DFT results

Calculations on an O atom (bonded to 1 In, 1 Ga and 2 Zn; 3.82 Å from the defect) at an O vacancy holding one H (charge +1; as H on metal; the missing O was bonded to 3 Ga; nearest metals Ga at 1.8 Å, Ga at 2.3 Å, Ga at 2.8 Å, Ga at 3.0 Å and Ga at 3.1 Å) in amorphous In-Ga-Zn-O (In:Ga:Zn = 1:4:1) with r²SCAN (remark: such values missed their lab check; a learned potential made the glass) yield a ¹⁷O NMR quadrupolar coupling parameter C_Q of -2.85 MHz and an asymmetry parameter η of the electric field gradient tensor of 0.39.
With LAK on r²SCAN geometries, we obtain for an O atom (bonded to 2 In and 1 Zn; 2.74 Å from the defect) at an O vacancy holding one H (charge +1; as H on metal; the missing O was bonded to 2 In and 1 Zn; nearest metals In at 1.7 Å, In at 2.4 Å, Ga at 3.1 Å, Zn at 3.3 Å and In at 3.6 Å) in low-density amorphous InGaZnO₄ (4.75 g/cm³) (remark: such values missed their lab check; a learned potential made the glass) a ¹⁷O NMR quadrupolar coupling parameter C_Q of 4.64 MHz.